Computed values

r²SCAN gives BaPtSn3 in I4mm a net magnetization of 0.00 μB/atom.